Simulation summary

an extra Sr atom in amorphous SiBCN with 8% H, charge +2, mean over cells' lowest sites; r²SCAN (remark: this method missed its lab check; the glass is a bond-switching model; the guest binds to a flaw of the glass in some cells); nearest-neighbor distance of Sr 2.51 angstrom